Calculated properties

DFT (r2SCAN) predicts that AuLaO3 in Pbcm, no. 57 has an average vibrational frequency of the lanthanum atoms of 132 cm^-1, an average vibrational frequency of the gold atoms of 153 cm^-1 and an average vibrational frequency of the oxygen atoms of 417 cm^-1.
r2SCAN+rVV10 predicts that BaCaMgPSb in Cmc21, no. 36 has an average vibrational frequency of the barium atoms of 83 cm^-1, an average vibrational frequency of the calcium atoms of 165 cm^-1, an average vibrational frequency of the magnesium atoms of 230 cm^-1, an average vibrational frequency of the antimony atoms of 104 cm^-1 and an average vibrational frequency of the phosphorus atoms of 214 cm^-1.
DFT (r2SCAN) gives B2MgO6Sr2 in C2/m, no. 12 an average vibrational frequency of the strontium atoms of 141 cm^-1, an average vibrational frequency of the magnesium atoms of 323 cm^-1, an average vibrational frequency of the boron atoms of 906 cm^-1 and an average vibrational frequency of the oxygen atoms of 474 cm^-1.
DFT (r2SCAN) predicts that Li5Sn2 in R-3m, no. 166 has an average vibrational frequency of the lithium atoms of 284 cm^-1 and an average vibrational frequency of the tin atoms of 91 cm^-1.
r2SCAN+rVV10 predicts that MgInGaTe4 in I-4 has an average vibrational frequency of the magnesium atoms of 223 cm^-1, an average vibrational frequency of the indium atoms of 116 cm^-1, an average vibrational frequency of the gallium atoms of 162 cm^-1 and an average vibrational frequency of the tellurium atoms of 101 cm^-1.
DFT (r2SCAN) predicts that Tc5Si3 in I4/mcm has an average vibrational frequency of the technetium atoms of 171 cm^-1 and an average vibrational frequency of the silicon atoms of 330 cm^-1.
DFT (r2SCAN) predicts that Cu2Ge3O8 in C2/m, no. 12 has an average vibrational frequency of the copper atoms of 193 cm^-1, an average vibrational frequency of the germanium atoms of 278 cm^-1 and an average vibrational frequency of the oxygen atoms of 498 cm^-1.
DFT (r2SCAN) predicts that tugtupite (AlBeClNa4O12Si4) has an average vibrational frequency of the sodium atoms of 184 cm^-1, an average vibrational frequency of the beryllium atoms of 673 cm^-1, an average vibrational frequency of the aluminum atoms of 488 cm^-1, an average vibrational frequency of the silicon atoms of 605 cm^-1, an average vibrational frequency of the oxygen atoms of 521 cm^-1 and an average vibrational frequency of the chlorine atoms of 125 cm^-1.
DFT (r2SCAN) predicts that sodium aluminum tungstate in C2/c, no. 15 has an average vibrational frequency of the sodium atoms of 160 cm^-1, an average vibrational frequency of the aluminum atoms of 408 cm^-1, an average vibrational frequency of the tungsten atoms of 204 cm^-1 and an average vibrational frequency of the oxygen atoms of 478 cm^-1.
r2SCAN+rVV10 predicts that SrSnOTe in Pnma has an average vibrational frequency of the strontium atoms of 123 cm^-1, an average vibrational frequency of the tin atoms of 108 cm^-1, an average vibrational frequency of the oxygen atoms of 366 cm^-1 and an average vibrational frequency of the tellurium atoms of 86 cm^-1.
DFT (r2SCAN) predicts that As4Ga2SiZn in I-42m, no. 121 has an average vibrational frequency of the zinc atoms of 152 cm^-1, an average vibrational frequency of the gallium atoms of 176 cm^-1, an average vibrational frequency of the silicon atoms of 341 cm^-1 and an average vibrational frequency of the arsenic atoms of 186 cm^-1.
r2SCAN+rVV10 predicts that AgCuIn2Se4 in I-42m has a phonon band centre of 131 cm^-1, an equivalent Debye temperature for the first phonon frequency moment of 251 K, a maximum phonon gap of 24 cm^-1, a zero-point energy of 24.3 meV/atom and a cV(298 K) of 0.267 J/g·K.
r2SCAN+rVV10 predicts that Ba3Sr3As4P2 in P-62m has an average vibrational frequency of the barium atoms of 92 cm^-1, an average vibrational frequency of the strontium atoms of 111 cm^-1, an average vibrational frequency of the arsenic atoms of 130 cm^-1 and an average vibrational frequency of the phosphorus atoms of 209 cm^-1.
DFT (r2SCAN) predicts that Cs2Ge3HfO9 in P63/m, no. 176 has an average vibrational frequency of the cesium atoms of 64 cm^-1, an average vibrational frequency of the hafnium atoms of 158 cm^-1, an average vibrational frequency of the germanium atoms of 303 cm^-1 and an average vibrational frequency of the oxygen atoms of 446 cm^-1.
DFT (r2SCAN) predicts that lithium thioindate in Pna21, no. 33 has an average vibrational frequency of the lithium atoms of 327 cm^-1, an average vibrational frequency of the indium atoms of 126 cm^-1 and an average vibrational frequency of the sulfur atoms of 236 cm^-1.
r2SCAN+U gives Mn2O8P2Sr in R-3, no. 148 an average vibrational frequency of the strontium atoms of 93 cm^-1, an average vibrational frequency of the manganese atoms of 190 cm^-1, an average vibrational frequency of the phosphorus atoms of 637 cm^-1 and an average vibrational frequency of the oxygen atoms of 493 cm^-1.
r2SCAN+rVV10 gives silver aluminum selenide in P42/m, no. 84 an average vibrational frequency of the silver atoms of 75 cm^-1, an average vibrational frequency of the aluminum atoms of 306 cm^-1 and an average vibrational frequency of the selenium atoms of 145 cm^-1.
DFT (r2SCAN) gives MgO6Pd2Pt in Cmmm, no. 65 an average vibrational frequency of the magnesium atoms of 233 cm^-1, an average vibrational frequency of the palladium atoms of 258 cm^-1, an average vibrational frequency of the platinum atoms of 167 cm^-1 and an average vibrational frequency of the oxygen atoms of 504 cm^-1.
DFT (r2SCAN) gives Na6P4W in P63mc, no. 186 an average vibrational frequency of the sodium atoms of 154 cm^-1, an average vibrational frequency of the tungsten atoms of 150 cm^-1 and an average vibrational frequency of the phosphorus atoms of 242 cm^-1.
DFT (r2SCAN) predicts that CaB2S4 in Pbcn has an average vibrational frequency of the calcium atoms of 130 cm^-1, an average vibrational frequency of the boron atoms of 641 cm^-1 and an average vibrational frequency of the sulfur atoms of 261 cm^-1.
r2SCAN+rVV10 predicts that tantalum trisulfide in C2/m, no. 12 has an average vibrational frequency of the tantalum atoms of 147 cm^-1 and an average vibrational frequency of the sulfur atoms of 288 cm^-1.
DFT (r2SCAN) predicts that AgBiOSe in P4/nmm, no. 129 has an average vibrational frequency of the silver atoms of 86 cm^-1, an average vibrational frequency of the bismuth atoms of 83 cm^-1, an average vibrational frequency of the oxygen atoms of 339 cm^-1 and an average vibrational frequency of the selenium atoms of 117 cm^-1.
DFT (r2SCAN) predicts that rock-salt calcium sulfide has an average vibrational frequency of the calcium atoms of 187 cm^-1 and an average vibrational frequency of the sulfur atoms of 216 cm^-1.
r2SCAN+rVV10 gives CrMo2S4Se2 in R3m, no. 160 an average vibrational frequency of the chromium atoms of 263 cm^-1, an average vibrational frequency of the molybdenum atoms of 241 cm^-1, an average vibrational frequency of the selenium atoms of 167 cm^-1 and an average vibrational frequency of the sulfur atoms of 316 cm^-1.
r2SCAN+rVV10 gives Bi2CaMg2 in P-3m1, no. 164 an average vibrational frequency of the calcium atoms of 138 cm^-1, an average vibrational frequency of the magnesium atoms of 207 cm^-1 and an average vibrational frequency of the bismuth atoms of 75 cm^-1.
DFT (r2SCAN) gives PdSn4 in Ccce, no. 68 an average vibrational frequency of the palladium atoms of 119 cm^-1 and an average vibrational frequency of the tin atoms of 93 cm^-1.
r2SCAN+rVV10 gives ZnGa2TeSe3 in P1 an average vibrational frequency of the zinc atoms of 143 cm^-1, an average vibrational frequency of the gallium atoms of 174 cm^-1, an average vibrational frequency of the tellurium atoms of 117 cm^-1 and an average vibrational frequency of the selenium atoms of 152 cm^-1.
r2SCAN+rVV10 predicts that Cl6KSb in C2/c, no. 15 has an average vibrational frequency of the potassium atoms of 103 cm^-1, an average vibrational frequency of the antimony atoms of 174 cm^-1 and an average vibrational frequency of the chlorine atoms of 174 cm^-1.
r2SCAN+U predicts that Cs2F6KMn in I4/mmm, no. 139 has an average vibrational frequency of the cesium atoms of 62 cm^-1, an average vibrational frequency of the potassium atoms of 157 cm^-1, an average vibrational frequency of the manganese atoms of 303 cm^-1 and an average vibrational frequency of the fluorine atoms of 237 cm^-1.
DFT (r2SCAN) predicts that SrRh2B2 in Fddd has an average vibrational frequency of the strontium atoms of 126 cm^-1, an average vibrational frequency of the rhodium atoms of 188 cm^-1 and an average vibrational frequency of the boron atoms of 488 cm^-1.
r2SCAN+rVV10 predicts that Cu2WTe4 in P-42m has an average vibrational frequency of the copper atoms of 150 cm^-1, an average vibrational frequency of the tungsten atoms of 156 cm^-1 and an average vibrational frequency of the tellurium atoms of 116 cm^-1.
DFT (r2SCAN) predicts that La4MgO13Si3 in P63, no. 173 has an average vibrational frequency of the lanthanum atoms of 138 cm^-1, an average vibrational frequency of the magnesium atoms of 244 cm^-1, an average vibrational frequency of the silicon atoms of 593 cm^-1 and an average vibrational frequency of the oxygen atoms of 449 cm^-1.